DFT results

r2SCAN+rVV10 gives Ag2 Co1 Ge2 Te5 (Pmma) a volume of 25.3 Å³ per atom.

r2SCAN gives Ag2 Hf1 O5 Si1 (Pnma) a volume of 12.6 Å³ per atom.

r2SCAN predicts that C2 Hf1 W1 (P63/mmc) has a volume of 11.2 Å³ per atom.

r2SCAN predicts that GaHfN2 (P2/m) has a volume of 12.2 Å³ per atom.

r2SCAN+rVV10 predicts that As1 Nb1 S5 (P-1) has a volume of 21.8 Å³ per atom.

r2SCAN predicts that Ba2SrNb2As4 (P21/c) has a volume of 29.1 Å³ per atom.

r2SCAN predicts that O1 Zn3 (Pm) (nonmagnetic calculation) has a volume of 13.8 Å³ per atom.

r2SCAN+U+rVV10 predicts that F2 Se1 V1 (R-3m) has a volume of 15.9 Å³ per atom.

r2SCAN+rVV10 gives O4 Si1 Sn1 (P21) a volume of 11.6 Å³ per atom.

r2SCAN gives La6 Nb1 Ni1 (Imma) a volume of 32.5 Å³ per atom.

r2SCAN gives LiLuHfTaO5N (P21) a volume of 12.4 Å³ per atom.

r2SCAN+rVV10 predicts that Ag1 Cu4 Ga1 Zn4 (P4/m) has a volume of 13.0 Å³ per atom.

r2SCAN gives Ti3Se4 (P63/m) a volume of 21.8 Å³ per atom.

r2SCAN gives Mg2TiO4 (Cm) a volume of 10.6 Å³ per atom.

r2SCAN predicts that Ti3Ta3N5 (P63mc) has a volume of 10.7 Å³ per atom.

r2SCAN gives Bi3 Ca1 Mg5 (P-3m1) a volume of 28.4 Å³ per atom.